Calculated properties

Within PBEsol, the K1 Rb1 S1 (100) surface in Pnma (12.2 Å thick film) is found to have a CBM depth below vacuum of 0.91 eV.
Within WC, the Ca4 S5 Sr1 (010) surface in C2/m (8.1 Å thick film) is found to have a CBM depth below vacuum of 1.75 eV.